* Ge5SSeTe3 (Cm), (010)-oriented surface, 8.2 Å film: LDA ionization potential 5.08 eV
* TiTaSi2 (P-6m2), (010) surface, 8.7 Å film: r²SCAN density of states N(E) averaged over approximately E_F ± 0.2 eV 0.628 states/eV per atom
* Pb2Cd3MgO8 (R-3m): MACE-MPA-0 (machine-learned potential) heat of formation -1.33 eV per atom
* Si7C (C2/m), neutral Si vacancy (site 5 of 7), 32-atom cell, Si-rich: PET-MAD-S 1.6 (machine-learned potential) defect formation enthalpy ΔH_f 2.79 eV
* GeSb2Se2Te2 (R3m), freestanding sheet, 1 layer: r²SCAN+rVV10 (remark: doubtful) electron affinity (EA) 5.58 eV
* Cu2Sb (P4/nmm), neutral nitrogen interstitial, 24-atom cell: GGA-PBE largest host-atom relaxation distance 0.293 Å
* RuCuAl4 (R-3m), neutral H interstitial, 24-atom cell, from the pure elements: GGA-PBEsol defect formation enthalpy ΔH_f -0.10 eV
* rutile CrO2 (P4_2/mnm), (100)-oriented surface, 6.7 Å film: vdW-DF-cx work function Φ 6.01 eV
* Mo4TaY (F-43m): GGA-PBEsol density of states N(E) averaged over approximately E_F ± 0.4 eV 0.619 states/eV per atom
* Fe2C (Pnnm), (001) surface, 7.0 Å film: GGA-PBE work function Φ 4.16 eV
* AlGa3P3As (Cm): GGA-PBE theoretical electronic band gap 1.20 eV
* Ti3Hf4N7 (R-3m): GGA-PBEsol heat of formation -1.87 eV per atom
* Mg3ZnO4 (P3m1), (11-20) surface, 6.6 Å film: WC electron affinity (EA) 2.94 eV
* Sn2GeSiO8 (C2): HSE06@PBE theoretical widest DOS gap near the Fermi level E_F 3.468 eV, theoretical energy separation between the highest filled and lowest empty states 3.468 eV
* TiS2 (P-3m1), freestanding sheet, 1 layer: LDA (remark: doubtful) work function Φ 5.99 eV
* Be2CdZnTeSe3 (Cm): revPBE+D3 effective mass of electrons 0.18 m0